Simulation summary

Si(100)-(2×1) passivated with one I per dimer atom (two per dimer), etch step (*Si)2(*SiI)SiI + I2(g) → (*Si)2SiI2 + *SiI2 (I2 breaking the Si-Si dimer bond), 1.18 nm² supercell
functional: r²SCAN+rVV10
remark: a ligand bridges two atoms, which the equation doesn't show; includes the strain of a crowded layer; other bonds change too
zero-point correction to ΔEr, infinitely separated reactants to product: -0.01 eV

pristine monoclinic ZrO2(-111), etch step PF3(g) → F (on 1 Zr) + PF2 (on 1 O and 2 Zr) (PF3 breaking its P-F bond), cell area 1.33 nm²
functional: r²SCAN+rVV10
zero-point term in the energy of reaction, referenced to the separated reactants: 0.03 eV

amorphous InGaZnO4 with an unpassivated surface, etch step *In + *OH + HBr(g) → *In-Br + H2O(g) (HBr turning OH into H2O, with its Br going to In; once the site has reacted with 1 HBr), 1.16 nm² supercell
functional: r²SCAN+rVV10
remark: one patch of a glass that a learned potential made; other bonds change too; the reference surface relaxed to a lower form
difference in zero-point vibrational energy between the separated products and the separated reactants: 0.04 eV

otherwise clean (2×1)-Si(001) with a lone Ge atom right below the active site, reaction Cl* + H* → HCl(g) (recombinative desorption) at the two atoms of one dimer (Si-Cl and Si-H), 2.36 nm² supercell
functional: r²SCAN+rVV10
change in zero-point energy on reaction to the separated products: -0.08 eV

clean Si(001)-2×1, reaction C (second layer) + Si (top layer) → C (top layer) + Si (second layer) (direct exchange between the top two layers; the two bonded atoms swap places directly, with no adatom or vacancy to help), 2.36 nm² cell
functional: r²SCAN+rVV10
remark: a bare dimer is flat rather than buckled in some state
zero-point energy correction to the reaction energy: 0.04 eV

otherwise clean (2×1)-Si(001) with a lone P atom right below the active site, reaction BH2* → BH* + H* (decomposition of an adsorbed fragment; the group's H moves to a surface Si atom that is three or more bonds from its site, and its B atom bonds to a surface Si atom that is two bonds from its site) at the two atoms of one dimer (Si-BH2 and Si-H), 2.36 nm² supercell
functional: r²SCAN+rVV10
remark: the surface rearranged as it relaxed
zero-point energy correction to the reaction energy: -0.03 eV

β-Si3N4(0001) with 6.0 NH2 and 6.0 NH per nm², etch step (*N)2(*NH)SiF + HCl(g) + NH3(g) → (*N)2SiClF···*NH2 + NH3(g) (HCl adding across the Si-N back bond (to *NH), with NH3 as the proton's relay), 1.50 nm² cell
functional: r²SCAN+rVV10
vibrational zero-point energy of the separated products relative to that of the separated reactants: 0.17 eV

amorphous SiO2 surface with an OH density of 4.1 nm⁻², reaction O-H* + (O)2TaCl3* → (O)3TaCl2* + HCl (later ligand exchange; following O-H* + TaCl5 → O-TaCl4* + HCl and then O-H* + O-TaCl4* → (O)2TaCl3* + HCl; the grafted Ta is bonded to two O of the surface), 1.45 nm² supercell
functional: r²SCAN+rVV10
remark: may be largely strain; one patch of a glass that a learned potential made
change in zero-point energy on reaction to the separated products: -0.14 eV